{"compound": "ZrPtS4", "space_group": "P2/m", "system": "-3% biaxial strain in the (100) plane", "method": "DFT (LDA)", "remark": "doubtful: the gap is so narrow that the bands may be inverted", "directional harmonic mean hole mass ⟨1/m_h*⟩⁻¹ [m_e]": 0.471}
{"compound": "KBiTi2O6", "space_group": "Pmm2", "method": "DFT-PBEsol", "directional harmonic mean hole mass ⟨1/m_h*⟩⁻¹ [m_e]": 1.449}
{"compound": "SnSi4C5", "space_group": "I-4m2", "system": "under biaxial strain of +3% in the (100) plane", "method": "DFT (LDA)", "remark": "doubtful", "directional harmonic mean hole mass ⟨1/m_h*⟩⁻¹ [m_e]": 0.547}
{"compound": "ScGe2SbTe5", "space_group": "P3m1", "system": "+1.5% shear deformation between [11-20] and [0001]", "method": "rev-vdW-DF2", "directional harmonic mean hole mass ⟨1/m_h*⟩⁻¹ [m_e]": 0.130, "E_strain [meV atom⁻¹]": 0.674, "σ_shear [GPa]": 0.491}
{"compound": "Li2SbNbO6", "space_group": "P4/mmm", "method": "SCAN", "remark": "doubtful", "directional harmonic mean hole mass ⟨1/m_h*⟩⁻¹ [m_e]": 1.624}
{"compound": "ZrSnO4", "space_group": "C2", "system": "+1.5% biaxial strain in the (001) plane, other dimensions held", "method": "DFT-r2SCAN", "remark": "doubtful: a control may not isolate what it is meant to, or may not be quite as described", "directional harmonic mean hole mass ⟨1/m_h*⟩⁻¹ [m_e]": 3.528, "E_strain [meV atom⁻¹]": 0.257, "average of the two in-plane principal stresses (tension taken as positive) [GPa]": 0.329}
{"compound": "SnGe3Se3Te", "space_group": "Pm", "method": "GLLB-SC", "directional harmonic mean hole mass ⟨1/m_h*⟩⁻¹ [m_e]": 0.408}
{"compound": "Ga2BP3", "space_group": "Imm2", "system": "10 GPa", "method": "GLLB-SC", "directional harmonic mean hole mass ⟨1/m_h*⟩⁻¹ [m_e]": 0.268}
{"compound": "In2Te5", "space_group": "I4/m", "method": "DFT-PBEsol", "directional harmonic mean hole mass ⟨1/m_h*⟩⁻¹ [m_e]": 0.291, "Voigt–Reuss–Hill shear modulus [GPa]": 15.26, "Hill Young's modulus E_H [GPa]": 36.37, "C11 [GPa]": 42.33, "C12 [GPa]": 3.49}
{"compound": "W2MoO9", "space_group": "Cmmm", "system": "under biaxial strain of -3% in the (010) plane", "method": "DFT-PBEsol", "remark": "doubtful: the gap is so narrow that the bands may be inverted", "directional harmonic mean hole mass ⟨1/m_h*⟩⁻¹ [m_e]": 1.800}
{"compound": "Ga4PAs3", "space_group": "P3m1", "system": "at 4.5 GPa", "method": "DFT-PBE", "directional harmonic mean hole mass ⟨1/m_h*⟩⁻¹ [m_e]": 0.145}
{"compound": "Pb2TiSnO6", "space_group": "I4mm", "system": "+1.5% biaxial strain in the (001) plane", "method": "revPBE", "directional harmonic mean hole mass ⟨1/m_h*⟩⁻¹ [m_e]": 0.826, "E_strain [meV atom⁻¹]": 3.254, "average of the two in-plane principal stresses (tension taken as positive) [GPa]": 2.244}
{"compound": "trigonal Li2ZrF6", "system": "ε_biax = +1% in the (0001) plane, all other strains zero", "method": "DFT (LDA)", "remark": "doubtful", "directional harmonic mean hole mass ⟨1/m_h*⟩⁻¹ [m_e]": 2.132}
{"compound": "hexagonal GeO2", "system": "under biaxial strain of +1% in the (0001) plane", "method": "LAK", "remark": "doubtful", "directional harmonic mean hole mass ⟨1/m_h*⟩⁻¹ [m_e]": 4.948}
{"compound": "YSc2InN4", "space_group": "I-4m2", "method": "DFT (LDA)", "remark": "doubtful", "directional harmonic mean hole mass ⟨1/m_h*⟩⁻¹ [m_e]": 0.330}
{"compound": "Sb2SSeTe", "space_group": "R3m", "system": "under biaxial strain of -0.75% in the (0001) plane", "method": "revPBE+D3(BJ)", "remark": "doubtful", "directional harmonic mean hole mass ⟨1/m_h*⟩⁻¹ [m_e]": 0.311}
{"compound": "InGa2Al3N6", "space_group": "Cm", "system": "under biaxial strain of +1.2% in the (010) plane", "method": "PBE+D3", "remark": "doubtful", "directional harmonic mean hole mass ⟨1/m_h*⟩⁻¹ [m_e]": 0.641}
{"compound": "SiO2", "space_group": "P6_222", "method": "DFT-PBEsol", "remark": "doubtful", "directional harmonic mean hole mass ⟨1/m_h*⟩⁻¹ [m_e]": 2.768}
{"compound": "BaSrZr2O6", "space_group": "Amm2", "method": "DFT-PBEsol", "remark": "doubtful", "directional harmonic mean hole mass ⟨1/m_h*⟩⁻¹ [m_e]": 1.312}
{"compound": "paratellurite (TeO2)", "system": "under biaxial strain of -3% in the (100) plane", "method": "DFT-PBEsol", "directional harmonic mean hole mass ⟨1/m_h*⟩⁻¹ [m_e]": 1.549, "E_strain [meV atom⁻¹]": 7.583, "average of the two in-plane principal stresses (tension taken as positive) [GPa]": -2.751}
{"compound": "tetragonal BaO2", "space_group": "I4/mmm", "method": "DFT-PBEsol", "remark": "doubtful", "directional harmonic mean hole mass ⟨1/m_h*⟩⁻¹ [m_e]": 2.678}
{"compound": "β-GaAlO3", "space_group": "C2/m", "system": "+2.4% biaxial strain in the (010) plane, other dimensions held", "method": "DFT-PBE", "remark": "doubtful", "directional harmonic mean hole mass ⟨1/m_h*⟩⁻¹ [m_e]": 5.138}
{"compound": "Mg2InVO6", "space_group": "Cc", "method": "DFT-r2SCAN", "remark": "doubtful", "directional harmonic mean hole mass ⟨1/m_h*⟩⁻¹ [m_e]": 2.443}
{"compound": "CaReH9", "space_group": "P6_3/mmc", "method": "DFT-PBEsol", "directional harmonic mean hole mass ⟨1/m_h*⟩⁻¹ [m_e]": 0.514}